Simulation summary

According to DFT (r2SCAN), a (0 1 0) slab of Bi3Ni [No. 62] (4.1 Å film) has a surface energy of 0.47 J/m2.

At the TM level, a (11-20) slab of PdSrP [No. 194] (10.2 Å film) (remark: doubtful: it includes the strain energy of another functional's geometry) shows a surface energy of 1.23 J/m2.

According to hybrid DFT (HSE06), a (1 0 0) slab of Al2BaTe4 [No. 125] (12.7 Å film) has a surface energy of 0.18 J/m2.

According to MACE-MPA-0 (machine-learned potential), a (1 0 0) slab of double perovskite SFMO [No. 87] (8.3 Å film) has a surface energy of 0.88 J/m2.

According to hybrid DFT (HSE06), a (1 0 1) slab of BiCu2Sc2 [No. 127] (8.4 Å film) (remark: doubtful: it includes the strain energy of another functional's geometry) has a surface energy of 1.27 J/m2.

At the PET-MAD-S 1.6 (machine-learned potential) level, a (1 1 0) slab of GaZnMg [No. 12] (11.1 Å film) shows a surface energy of 1.07 J/m2.

At the DFT (r2SCAN) level, a (0 1 0) slab of silver gallium telluride [No. 14] (12.2 Å film) shows a surface energy of 0.23 J/m2.

According to DFT (r2SCAN), a (1 1 0) slab of AlTi2HfN [No. 63] (6.0 Å film) has a surface energy of 2.41 J/m2.

At the DFT (PBEsol) level, a (1 0 0) slab of Sn2InMg7 [No. 139] (9.6 Å film) shows a surface energy of 0.63 J/m2.

At the PET-OMat-S (machine-learned potential) level, the (110) surface of TiPdNiSn [F-43m] (6.6 Å film) shows a surface energy of 1.22 J/m2.

At the hybrid DFT (HSE06) level, a (1 1 0) slab of V3AsN [No. 63] (11.7 Å film) (remark: doubtful: it includes the strain energy of another functional's geometry) shows a surface energy of 1.82 J/m2.

At the DFT (r2SCAN) level, a (1 1 0) slab of β-Sr2GeN2 (7.3 Å film) shows a surface energy of 0.83 J/m2.